## barium calcium gold phosphide BaCaAuP in F-43m
WC results
remark: without LO-TO splitting
highest zone-center phonon: 157 cm-1

## Sr2SbSnAs in P21/m
PBEsol results
remark: doubtful: the gap is so narrow that the bands may be inverted
hole mass (harmonic mean over directions): 2.028 m_e

## RbPtO6I in P312, +0.8% biaxial strain in the (11-20) plane
r2SCAN results
lowest optical phonon at the zone centre (negative if imaginary): 65.03 cm⁻¹
mean electronic relative permittivity: 3.688
long-wavelength refractive index (mean over directions): 1.920

## Co2NiAl2 intermetallic in R3m
r2SCAN results
density of states within about 0.2 eV of the Fermi level: 0.797 states/eV per atom
spin polarisation near the Fermi level: -55.69 %
largest spin moment on one atom: 1.538 μB

## Fr2Li2ZnCuPo4 in C222
r2SCAN results
mean distance from Cu to its 4 nearest neighbours: 2.768 Å

## TaAl intermetallic in P-6m2
r2SCAN results
elastic Debye temperature: 405.3 K

## TaRhPb intermetallic in F-43m
PBEsol+DMFT results
largest lasting moment of a d shell in the paramagnet: 0.000 μB
largest instantaneous moment of a d shell: 1.210 μB

## rubidium cadmium oxide Rb2CdO2 in Ibam
r2SCAN results
remark: without LO-TO splitting
highest zone-center phonon: 429 cm-1

## iron gold fluoride FeAuF6 in R-3
r2SCAN results
magnetic moment: 0.38 μB/atom

## Au4InSn3 intermetallic in Pmm2, in the Au4AgSn3 lattice
HSE06 results
calculated band gap: 0.00 eV

## strontium calcium selenide SrCaSe6 in P-4, in the SrCaS6 lattice
PBEsol results
remark: doubtful
mean electronic relative permittivity: 15.39
long-wavelength refractive index (mean over directions): 3.923

## Ga4PBi3 in R3m
HSE06 results
density of states within about 0.2 eV of the Fermi level: 0.065 states/eV per atom

## PtGeSe2Te2 in P-1
optB88-vdW results
remark: doubtful: it includes the strain energy of another functional's geometry
formation energy: -0.22 eV/atom

## LiSb3O4Cl2 in Amm2, (100) biaxial strain, ε = +3%
MACE-MPA-0 (machine-learned potential) results
remark: without LO-TO splitting
highest zone-center phonon: 551 cm-1

## YScPdZn intermetallic in Amm2
PBEsol results
volume: 20.2 Å³/atom

## Mg2IrAl3 intermetallic in P63/mmc
r2SCAN results
resistivity from phonons at 300 K (in the basal plane): 32.65 μΩ cm
resistivity from phonons at 300 K (along c): 17.46 μΩ cm
electron-phonon coupling constant λ: 0.511
electrons' mean free path at 300 K: 6.425 nm

## cesium thallium fluoride Cs3TlF4 in R3m, (0001) biaxial strain, ε = +2%
PBEsol+D3(BJ) results
energy relative to the unstrained cell: 1.675 meV/atom
mean in-plane stress, positive in tension: 0.637 GPa

## Ta8SiGe3 in P422
HSE06 results
lowest optical phonon at the zone centre (negative if imaginary): 80.77 cm⁻¹

## PdRh3 intermetallic in P-6m2
r2SCAN results
formation energy: 0.09 eV/atom

## Mg2Ag4Si2Se5S3 in P1
PBEsol results
remark: doubtful
mean electronic relative permittivity: 6.870
long-wavelength refractive index (mean over directions): 2.621

## V5Co in P4/mmm
PBEsol results
remark: without LO-TO splitting
highest zone-center phonon: 311 cm-1

## Zn6S3Se2Te in P3m1, biaxially strained by +1.5% in the (0001) plane, cell otherwise fixed
Stillinger-Weber (force field) results
energy relative to the unstrained cell: 7.111 meV/atom
mean in-plane stress, positive in tension: 3.273 GPa

## L12 TiNi3
r2SCAN results
remark: without LO-TO splitting
highest zone-center phonon: 279 cm-1

## NbBSe in R-3m
SCAN+rVV10 results
volume: 15.1 Å³/atom